hexagonal palladium silicide(101̄0) surface, 16.8 Å thick layer by DFT-r2SCAN (remark: doubtful: it includes the strain energy of another functional's geometry) => E_surf 1.55 J/m²